Calculated properties

crystal; symmetry; theory; volume [Å³/atom]
O4SiW; I4_1/a, #88; r2SCAN+U; 9